| Formula | Space group | Theory | Remark | Result |
|---|---|---|---|---|
| Mg6Pt2Ga | Immm | DFT-r2SCAN | - | average atomic basin volume of magnesium from Bader analysis 8.1 Å3; average atomic basin volume of platinum from Bader analysis 43.5 Å3; average atomic basin volume of gallium from Bader analysis 41.1 Å3 |
| Cu2NiSiS4 | Fmm2 | DFT-r2SCAN | - | net magnetic moment μ 0.00 μB per atom |
| C7H8S3 | P212121 | r2SCAN+SOC | - | energy separation of the spin-split valence bands 1 meV; spin splitting ΔCB 1 meV |
| ScZr2Ru2 | Cmcm | DFT-r2SCAN | - | single-crystal elastic constant C44 88.7 GPa; single-crystal elastic constant C55 54.5 GPa; single-crystal elastic constant C66 73.0 GPa |
| BaMgAg2 | Pmmn | DFT-r2SCAN | - | single-crystal elastic constant C44 9.1 GPa; single-crystal elastic constant C55 12.3 GPa; single-crystal elastic constant C66 17.3 GPa |
| SrAc2H4S2 | I4/mmm | DFT-r2SCAN | - | mean Bader charge on strontium atoms 1.53 e; mean Bader charge on actinium atoms 2.05 e; mean Bader charge on hydrogen atoms -0.72 e; mean Bader charge on sulfur atoms -1.38 e |
| Sr6Sn2NF | Fm-3m | r2SCAN+rVV10 | - | shear elastic modulus 35.2 GPa; E-modulus 82.8 GPa; Poisson's ratio σ 0.18; crystal density 4.72 g/cm³; bulk modulus under hydrostatic loading 42.7 GPa; universal anisotropy index (5G_V/GR + KV/KR − 6) 0.01 |
| RbCuZnS2 | Cmme | DFT-r2SCAN | - | electron band mass 0.45 m0 |
| ZnB2C8N8 | P-3m1 | r2SCAN+rVV10 | - | mean Bader charge on zinc atoms 1.46 e; mean Bader charge on boron atoms 2.14 e; mean Bader charge on carbon atoms 0.62 e; mean Bader charge on nitrogen atoms -1.33 e |
| Pd5Au6Sn | Immm | DFT-r2SCAN | - | average atomic basin volume of palladium from Bader analysis 15.6 Å3; average atomic basin volume of gold from Bader analysis 17.8 Å3; average atomic basin volume of tin from Bader analysis 15.5 Å3 |
| β-TiBr3 | P6_3/mcm | r2SCAN+U+rVV10 | - | K/G 1.61; vl 2.55 km/s; transverse sound velocity 1.48 km/s; vm 1.65 km/s; ΘD 160 K; minimum lattice thermal conductivity 0.33 W m-1 K-1 |
| Nb2V3Al | P6_3/mmc | DFT-r2SCAN | - | cell volume per atom 15.2 Å³ per atom |
| Sr2Rh4ZnSb3 | P-4m2 | DFT-r2SCAN | - | bandwidth of hyperbolic dispersion 0.00 eV; average interband contribution to Im(ε) in the 800–2500 nm range 30 |
| MgCrIr4Ga2 | P4/mmm | DFT-r2SCAN | - | maximum local spin magnetic moment μ_spin within a sphere 2.51 μ_B |
| Ba2CeYO5 | Cmc21 | r2SCAN+U | - | average atomic basin volume of barium from Bader analysis 24.0 Å3; average atomic basin volume of cerium from Bader analysis 19.2 Å3; average atomic basin volume of yttrium from Bader analysis 13.1 Å3; average atomic basin volume of oxygen from Bader analysis 16.0 Å3 |
| La2Pt4ZnGe3 | P-4m2 | DFT-r2SCAN | - | modulus of the zinc nuclear quadrupole coupling e²Qq/h 5.31 MHz; frequency of the uppermost Zn NQR line 1.59 MHz |
| Ce8CrS17 | C2/m | DFT-r2SCAN | - | theoretical Eg (insulating spin channel) 0.61 eV |
| Ba2Zn(PO4)2 | C2/m | r2SCAN shifted to the HSE06 gap | - | energy at which direct absorption first reaches 1 per micrometre 6.63 eV; theoretical excess of the optical onset over the energy gap 1.20 eV; energy at which direct absorption first reaches 10 per micrometre 7.40 eV; absorption coefficient at 589 nm from direct transitions 0.00 per μm; limiting efficiency of a 0.5-micrometre-thick solar cell based on the direct absorption spectrum 0.0 % |
| ordered Ga0.5Al0.5F3 | R-3 | DFT-r2SCAN | - | average atomic basin volume of gallium from Bader analysis 6.3 Å3; average atomic basin volume of aluminum from Bader analysis 3.0 Å3; average atomic basin volume of fluorine from Bader analysis 13.2 Å3 |
| Pt4Ag3 | Cm | DFT-r2SCAN | - | bare Drude plasma energy 3.14 eV; smallest principal Drude plasma energy ħω_p 3.02 eV; lowest plasmon energy ħω_pl 23.68 eV; Q_LSP (−ε′/ε″) at 633 nm 0.52; total solar absorptance of an opaque surface 31 %; visible transmittance T_vis at a film thickness of 10 nm 20 % |
| Cu4Ga3AlSe8 | P1 | DFT-r2SCAN | - | pressure derivative of the band gap 66.7 meV/GPa; theoretical ∂Eg/∂(ln V) -4.69 eV; bulk modulus under hydrostatic loading 70.4 GPa |
| YCu2In5 | Immm | DFT-r2SCAN | metallic, and in good metals electrons carry most of the heat | K/G 2.56; vl 3.82 km/s; transverse sound velocity 1.93 km/s; vm 2.17 km/s; ΘD 232 K; minimum lattice thermal conductivity 0.55 W m-1 K-1 |
| BaMgIrO6 | P312 | DFT-r2SCAN | - | m* of holes parallel to the (001) plane 3.2 m0; hole effective mass along the c axis 4.5 m0 |
| CaScAu4 | P4/mmm | DFT-r2SCAN | metallic, and in good metals electrons carry most of the heat | K/G 2.70; vl 3.45 km/s; transverse sound velocity 1.72 km/s; vm 1.93 km/s; ΘD 212 K; minimum lattice thermal conductivity 0.53 W m-1 K-1 |